Calculations on InZnYCa [P4mm, #99] with r²SCAN yield a G of 30.8 GPa, a tensile modulus of 76.2 GPa, a Poisson coefficient of 0.24, a theoretical density of 5.06 g/cm3, a bulk modulus under hydrostatic loading of 48.4 GPa and a universal elastic anisotropy (A_U) of 1.0.

Calculations on GaNi2Y6 [Immm, #71] with r²SCAN yield an imaginary part of the dielectric constant due to interband transitions at 0.5 eV of 53, an imaginary part of the dielectric constant due to interband transitions at 0.75 eV of 44, an imaginary part of the dielectric constant due to interband transitions at 1 eV of 37, an imaginary part of the dielectric constant due to interband transitions at 1.25 eV of 30, an imaginary part of the dielectric constant due to interband transitions at 1.5 eV of 26 and an imaginary part of the dielectric constant due to interband transitions at 2 eV of 18.

Calculations on ReLaNa2N4 [Pmn2_1, #31] with r²SCAN yield a 5d orbital population per La atom (occupied states) of 1.4, a VBM-referenced center of mass of the occupied La 5d partial DOS of -2.30 eV, a 4f orbital population per La atom (occupied states) of 0.2, a VBM-referenced center of mass of the occupied La 4f partial DOS of -1.41 eV, a 5d orbital population per Re atom (occupied states) of 4.2 and a VBM-referenced center of mass of the occupied Re 5d partial DOS of -4.00 eV.

With r²SCAN+rVV10 shifted to the HSE06 gap, we obtain for C12H13Br2OP [Cc, #9] a static refractive index n(0) of 1.79, a high-frequency dielectric constant of 3.22, a refractive index at 589 nm of 1.84, a birefringence Δn at long wavelengths of 0.133, a double refraction for 589 nm light of 0.136 and an Abbe's number of 24.

Calculations on Mg4Pd2Cu [R-3m] with r²SCAN yield an absolute value of the nuclear quadrupole coupling constant of copper of 3.67 MHz and a maximum copper nuclear quadrupole resonance (NQR) frequency of 1.84 MHz.

With r²SCAN+U, we obtain for Pu2BaK2O7 [I4/mmm, #139] an abs(m_spin) on Pu (SOC) of 2.46 Bohr magnetons.

Calculations on InMg2SrGe [I4mm, #107] with r²SCAN yield a calculated bandgap energy of 0.00 eV.

With r²SCAN+rVV10, we obtain for GdCsSiS4 [P2_12_12_1, #19] a G of 14.8 GPa, a tensile modulus of 37.5 GPa, a Poisson coefficient of 0.27, a theoretical density of 3.97 g/cm3, a bulk modulus under hydrostatic loading of 27.1 GPa and a universal elastic anisotropy (A_U) of 0.96. As measured, GdCsSiS4 (orthorhombic) has a density of 3.922 g/cm³ (X-ray density).

Calculations on WRbCl6 [C2/c, #15] with r²SCAN+U+rVV10 yield an electron effective mass of 4.20 m0.

With r²SCAN, we obtain for BeRb3H5 [I4/mcm, #140] an electric field gradient V_zz at Be of -0.047 ×10²¹ V/m², a beryllium electric field gradient (EFG) asymmetry parameter of 0.00, an absolute value of the nuclear quadrupole coupling constant of beryllium of 0.060 MHz and a maximum beryllium nuclear quadrupole resonance (NQR) frequency of 0.030 MHz.

With r²SCAN, we obtain for Ti13Ge3 [Pmm2, #25] a Ti 3d projected DOS at the Fermi level (states/eV per Ti atom) of 0.86, a Ge 4s projected DOS at the Fermi level (states/eV per Ge atom) of 0.013 and a Ge 4p projected DOS at the Fermi level (states/eV per Ge atom) of 0.14.

Calculations on Mg2BaF6 [P4/mmm, #123] with r²SCAN yield an electron density-of-states effective mass of 0.59 m0, an effective density of states at the conduction band edge at 300 K of 1.1e+19 cm⁻³, a spacing of the two lowest CBs of 0.34 eV, a hole effective mass of 11 m0, a valence-band density-of-states effective mass of 16 m0 and a N_V (300 K) of 1.7e+21 cm⁻³.

Calculations on Pt9MnSc2 [P4/mmm, #123] with r²SCAN yield a N(E_F) with SOC of 0.80 per eV per atom and a cohesive energy E_c including the spin-orbit interaction of 5.68 eV per atom.

With r²SCAN, we obtain for HgRa3Ge2O8 [P-3m1, #164] a 2p orbital population per O atom (occupied states) of 5.2 and a VBM-referenced center of mass of the occupied O 2p partial DOS of -1.58 eV.

Calculations on Rb4As2Se5 [Cm] with r²SCAN+rVV10 yield a heat of formation of -0.91 eV per atom.

Calculations on FePdPtZn [I-4m2] with r²SCAN yield an electric field gradient V_zz at Pd of 3.05 ×10²¹ V/m², a palladium electric field gradient (EFG) asymmetry parameter of 0.00, an absolute value of the nuclear quadrupole coupling constant of palladium of 48.7 MHz, a maximum palladium nuclear quadrupole resonance (NQR) frequency of 14.6 MHz, an electric field gradient V_zz at Zn of -1.28 ×10²¹ V/m² and a zinc electric field gradient (EFG) asymmetry parameter of 0.00.